Computed values

α-cristobalite SiO2(101) with 4.9 single silanols per nm², reaction Sn-O-H* + SiMe3(NMe2) → Sn-O-SiMe3* + HNMe2 (next cycle's ligand exchange; following O-H* + SnCl4 → O-SnCl3* + HCl and then O-SnCl3* + H2O → O-SnCl2(OH)* + HCl and then O-SnCl2(OH)* + H2O → O-SnCl(OH)2* + HCl and then O-SnCl(OH)2* + H2O → O-Sn(OH)3* + HCl; the grafted Sn is bonded to one O and one OH of the surface), 1.63 nm² cell | r2SCAN+rVV10 (remark: includes a rearrangement of the surface; other bonds change too; the reference surface relaxed to a lower form; the starting fragment isn't quite the equation's) | ZPE correction to the pre-reaction adsorption energy -0.07 eV
(0001)-oriented β-Si3N4 with a mixed surface termination of Cl (6.0 per nm²) and NH (6.0 per nm²), etch step Cl2(g) → Cl (near the surface, with no covalent bond to it) + Cl (on the site's own Si), with the surface's Si-Cl parted, which frees Cl, where Cl isn't free, but shares its unpaired electron with Cl, 2.6 Å away (the first reaction of Cl2 near the Si-N back bond (to *N) of (*N)2(*NH)SiCl), simulation cell with a 1.50 nm² cross-section parallel to the surface | r2SCAN+rVV10 | ZPE correction to the adsorption energy before reaction 0.01 eV | ZPE(product) − ZPE(separated reactants) -0.01 eV
otherwise clean GaN(10-10), reaction H2O(g) + Cl* → OH* + HCl(g) (exchange with a surface group; the molecule's H atom bonds to the surface group's Cl atom, and the rest of the molecule stays on the surface) at a surface Ga atom, a neighbouring N bears H, 1.32 nm² cell | r2SCAN+rVV10 | ZPE correction to the adsorption energy of the unreacted adsorbed state 0.09 eV | ΔE_ZPE of the overall reaction, from separated reactants to separated products -0.06 eV
Cl-covered Ge(001)-2×1, reaction AsH3(g) + Cl* → AsH2* + HCl(g) (exchange with a surface group; the two bonds swap partners) at a surface Ge atom, 2.56 nm² cell | r2SCAN+rVV10 | ZPE correction to the adsorption energy of the unreacted adsorbed state 0.02 eV | ΔE_ZPE of the overall reaction, from separated reactants to separated products -0.01 eV
bare monoclinic WO3(001), reaction NH3 → NH2* + H* (dissociative adsorption), 1.08 nm² cell | r2SCAN+rVV10 | ZPE correction to the adsorption energy of the unreacted adsorbed state 0.15 eV | ZPE contribution to the overall reaction energy, from the separated reactants to the product 0.06 eV
hydroxylated α-Al2O3(0001), with 15.3 bridging OH per nm², reaction O-H* + Mg(EtCp)2 → O-Mg(EtCp)* + EtCpH (first ligand exchange), 1.37 nm² cell | r2SCAN+rVV10 (remark: a ligand has slipped in that state) | ZPE correction to the pre-reaction adsorption energy -0.02 eV
bare Cu2O(111), reaction TiCl4 → TiCl3* + Cl* (dissociative adsorption), calculated in a cell of 1.24 square nanometers | r2SCAN+rVV10 (remark: includes a rearrangement of the surface; other bonds change too) | ZPE correction to the pre-reaction adsorption energy 0.01 eV
H-terminated Si(100)-(2×1) with one H per dimer atom, reaction Si-H* + Al(OiPr)3 → Si-Al(OiPr)2* + iPrOH (ligand exchange on a hydrogen-ended surface), calculated in a cell of 1.18 square nanometers | r2SCAN+rVV10 | ZPE correction to the pre-reaction adsorption energy 0.00 eV | zero-point contribution to the reaction energy, with reactants and products each at infinite separation 0.07 eV
β-ZrF4(100) plus one ZrF4 formula unit, ligand transfer F* + SnCl4 → Cl* + SnFCl3, which hands Cl to the added Zr atom (originally bonded to 6 F), simulation cell with a 1.54 nm² cross-section parallel to the surface | r2SCAN+rVV10 | ZPE correction to the adsorption energy before reaction 0.05 eV | zero-point contribution to the reaction energy with reactants and products both at infinite separation 0.00 eV
bare (100) facet of MgO, ligand transfer O* + BBr3 → O-BBr2* + Br*, which hands Br to a top Mg atom (originally bonded to 5 O), simulation cell with a 1.41 nm² cross-section parallel to the surface | r2SCAN+rVV10 | ZPE correction to the adsorption energy before reaction 0.02 eV
(100) HfF4 surface, ligand transfer F* + Al(CH3)3 → CH3* + AlF(CH3)2, which hands CH3 to a top Hf atom (originally bonded to 6 F; already with 2 CH3 in place of as many F), simulation cell with a 1.52 nm² cross-section parallel to the surface | r2SCAN+rVV10 | ZPE correction to the adsorption energy before reaction 0.1 eV
hydroxylated hexagonal La2O3(0001) surface with 10.0 OH/nm², reaction OH* + N2H4 → NHNH2* + H2O (surface group's replacement), cell cross-section 1.20 nm² parallel to the surface | r2SCAN+rVV10 | ZPE correction to the adsorption energy of the unreacted adsorbed state 0.07 eV | ΔE_ZPE of the overall reaction, from separated reactants to separated products -0.08 eV
bare AlN(10-10), etch step *Al + *NH2 + HF(g) → *Al-F + NH3(g) (HF turning NH2 into NH3; once the site has reacted with 2 HF), 0.93 nm² cell | r2SCAN+rVV10 | zero-point energy correction to the adsorption energy prior to reaction 0.07 eV | ZPE contribution to the overall reaction energy (reactants and products both separated) -0.01 eV
hydroxylated monoclinic ZrO2(-111) surface bearing 4.5 bridging OH per nm², reaction O-H* + AlCl3 → O-AlCl2* + HCl (first ligand exchange), calculated in a cell of 1.33 square nanometers | r2SCAN+rVV10 (remark: includes a rearrangement of the surface) | ZPE correction to the pre-reaction adsorption energy 0.04 eV
hydroxylated wurtzite ZnO(0001), with 5.6 bridging OH per nm², reaction O-InEt2* + H2O → O-InEt(OH)* + C2H6 (co-reactant's ligand exchange; following O-H* + InEt3 → O-InEt2* + C2H6; the grafted In is bonded to one O and one OH of the surface), 1.08 nm² cell | r2SCAN+rVV10 (remark: the polar slab has an unscreened field) | ZPE correction to the adsorption energy of the unreacted adsorbed state 0.14 eV | ΔE_ZPE of the overall reaction, from separated reactants to separated products 0.10 eV
uncovered TiN(100) surface, reaction TiCl4 → TiCl3* + Cl* (dissociative adsorption), cell cross-section 1.16 nm² parallel to the surface | r2SCAN+rVV10 | ZPE correction to the adsorption energy of the unreacted adsorbed state 0.06 eV